Calculated properties

At the OFR2 level, TiCr2AlC2 (chromium titanium aluminum carbide) (P6_3/mmc) (under 5 GPa) shows a magnetization M of 0.34 μB/atom.

According to r²SCAN, Ge3Se4 (C2/m) has an enthalpy of formation of -0.14 eV/atom.

At the r²SCAN+rVV10 level, ZrPt2Se5Te (Cm) shows a direction-averaged hole mass mh (harmonic mean) of 0.755 m_e.

At the HSE06 level, In6P4AsSb (P3m1) (at 6 GPa) shows a computed minimum vertical band gap of 0.269 eV.

According to r²SCAN, Li8Hg (I4/mmm) (remark: doubtful: the k-mesh, or the interpolation on it, may be too coarse) has a density of states within about 0.2 eV of the Fermi energy of 0.378 states/eV per atom.

At the optPBE-vdW level, FeCoNi2 (I4/mmm) (+2.4% biaxial strain parallel to (001), zero out-of-plane strain) shows a density of states within about 0.2 eV of the Fermi energy of 0.729 states/eV per atom, an average vF of 3.215 10⁵ m/s, a spin polarisation near the Fermi level of -57.16 %, a largest local spin magnetic moment μ_spin of 2.782 Bohr magnetons, a total energy per atom referenced to zero strain of 15.83 meV per atom and an average of the two in-plane principal stresses (tension taken as positive) of 9.004 GPa.

According to GGA-PBEsol, V (vanadium) (P6_3/mmc) has a density of states within about 0.2 eV of the Fermi energy of 1.590 states/eV per atom and an average vF of 2.544 10⁵ m/s.

At the HSE06 level, La2RhPt3Sn4 (P-4m2) shows a density of states within about 0.2 eV of the Fermi energy of 0.397 states/eV per atom.

According to rev-vdW-DF2, CdBi2S4 (R-3m) has a Hill shear modulus of 22.20 GPa, a Hill-averaged Young's modulus of 56.24 GPa, an elastic constant C11 of 93.55 GPa, an elastic constant C12 of 35.98 GPa and an elastic constant C13 of 23.43 GPa.

According to DD-PBE0, Y4Li4Se3STe4 (Pm) has a computed bandgap energy of 2.68 eV.

At the HSE06 level, Ti6AgSe8 (R-3) shows a density of states within about 0.4 eV of the Fermi energy of 0.454 states/eV per atom.

At the MACE-MPA-0 (machine-learned potential) level, MgLuCu2 (Cmcm) shows an enthalpy of formation of -0.17 eV/atom.

According to MS-PBEl, In3Se2S (P3m1) (under 3 GPa) has a computed bandgap energy of 0.89 eV.

According to r²SCAN, Zr2V2SiGe (I4mm) has a D_calc of 6.415 g cm⁻³, an average nearest-neighbour interatomic distance of 2.634 angstrom, a lattice constant a of 3.715 angstrom, a c-axis lattice parameter of 14.45 angstrom and an average Zr-site bond length (first coordination sphere) of 2.972 angstrom.

At the rev-vdW-DF2 level, N (Cmcm) (at 1.5 GPa) shows a CBM effective mass of 1.74 m_e.

According to GGA-PBEsol, Li5HF4 (R-3m) has an enthalpy of formation of -2.46 eV/atom.

According to r²SCAN, RuPt (P4/mmm) (+2.25% shear strain between [001] and [100]) has a lowest Γ-point phonon frequency excluding acoustic modes (imaginary reported as negative) of 152.2 cm^-1.

According to SevenNet-0 (machine-learned potential), FeNiAs (P-62m) has a lowest Γ-point phonon frequency excluding acoustic modes (imaginary reported as negative) of -28.44 cm^-1.

At the WC level, YAuZn4 (F-43m) shows a density of states within about 0.2 eV of the Fermi energy of 0.537 states/eV per atom.

According to OFR2, Sr5LaN4 (C2/m) (+1% biaxial strain parallel to (100), zero out-of-plane strain) (remark: doubtful: the average over energy may be far from the value at the Fermi level itself, and can even change the other way) has a density of states within about 0.2 eV of the Fermi energy of 0.322 states/eV per atom.

At the r²SCAN level, Mg2Ge3ZnS6 (P2/m) (under 3 GPa) shows a lattice constant a of 6.373 angstrom, a unit cell dimension b of 3.684 angstrom, a c-axis lattice parameter of 9.023 angstrom, a D_calc of 4.109 g cm⁻³, an average nearest-neighbour interatomic distance of 2.591 angstrom and a min. S–1NN distance of 2.581 angstrom.

At the r²SCAN level, TiVB2 (Pmc2_1) shows a density of states within about 0.2 eV of the Fermi energy of 0.409 states/eV per atom.

According to r²SCAN, Pt3AgCu4 (Pmm2) (ε_[010] = -2%, uniaxial) has a mean atomic volume of 13.7 Å^3/atom.

According to PET-OMat-S (machine-learned potential), Ag3Mn3VSe8 (R-3m) (remark: without LO-TO splitting) has a maximum zone-center phonon frequency (no LO-TO splitting) of 220 cm^-1.